DFT results

In the lab, K2SiF6 (Fm-3m) shows a density of 2.665 g/cm³ (cubic, 290 K). Calculations on cubic K2SiF6 (space group Fm-3m, #225) with r2SCAN yield a crystallographic density D_x of 2.81 g/cm^3, an energy above the lowest-energy combination of other phases of -73 meV atom⁻¹ and an energy of cohesion of 4.71 eV per atom.